Computed values

- sodium bismuth oxide (Na3BiO4) in I-42m, tetragonal, (100) surface plane, 10.5 Å thick: DFT (PBE) valence band maximum below the vacuum level 5.86 eV
- B1 rubidium hydride, (110) surface plane, 12.6 Å thick: optB86b-vdW valence band maximum below the vacuum level 3.31 eV